We ran PW6B95-D3(BJ)//ωB97X-D3(BJ) on In(CH$_{3}$)$_{3}$ + Si$_{2}$Cl$_{6}$ → In(SiCl$_{3}$)(CH$_{3}$)$_{2}$ + SiCl$_{3}$CH$_{3}$ (silylation, gas phase) (remark: not checked against measurements; a lower saddle may exist) and found that its enthalpy change at 298 K from the separated reactants to the singlet activated complex of step 2 of 2 is 27.0 kJ/mol.